Calculated properties

When tetragonal Pd2CuAgSn8 (I4/mmm) is calculated with OFR2 (remark: doubtful: it includes the strain energy of another functional's geometry), the formation energy from the elements is -0.14 eV per atom.

We ran RPA@r2SCAN on trigonal AlPSiS (P3m1) and found that its formation energy from the elements is -0.69 eV per atom.

When hexagonal LaCuSb (P63/mmc) is calculated with r2SCAN+rVV10, the formation energy from the elements is -0.91 eV per atom.

We ran r2SCAN+D3(BJ) on rhombohedral CuYTe2 (R3m) and found that its formation energy from the elements is -0.76 eV per atom.

We ran r2SCAN+D3(BJ)-ATM on SbInO3 (Pna21) and found that its formation energy from the elements is -1.56 eV per atom.

We ran vdW-DF on hexagonal SnHgSeTe (P63mc) and found that its formation energy from the elements is -0.21 eV per atom.

We ran DFT-PBEsol on tetragonal Zr3HfZn4 (P4/mmm) and found that its formation energy from the elements is -0.28 eV per atom.

When trigonal ZnIr2Sn2 (P-3m1) is calculated with DFT-r2SCAN, the formation energy from the elements is -0.23 eV per atom.

When trigonal SrPbS2O8 (P-3m1) is calculated with PBEsol+D3(BJ) (remark: doubtful: it includes the strain energy of another functional's geometry), the formation energy from the elements is -1.90 eV per atom.

We ran optB88-vdW on trigonal SrRuIrO6 (P312) and found that its formation energy from the elements is -1.69 eV per atom.

We ran DFT-r2SCAN on triclinic Cu3AgGe2S4Te2 (P1) and found that its formation energy from the elements is -0.29 eV per atom.

When orthorhombic MgGeN2 is calculated with optB88-vdW (remark: doubtful: it includes the strain energy of another functional's geometry), the formation energy from the elements is -0.72 eV per atom.

We ran optB86b-vdW on tetragonal TiNbGe (I4/mmm) (remark: doubtful: it includes the strain energy of another functional's geometry) and found that its formation energy from the elements is -0.55 eV per atom.

When monoclinic Sr2Zn2In2CdGa3 (C2) is calculated with DFT-r2SCAN, the formation energy from the elements is -0.39 eV per atom.

We ran SevenNet-0 (machine-learned potential) on cubic MgZrAuAg (F-43m) and found that its formation energy from the elements is -0.36 eV per atom.

We ran PET-OMat-S (machine-learned potential) on SrCa3S4 (P4/mmm) and found that its formation energy from the elements is -2.14 eV per atom.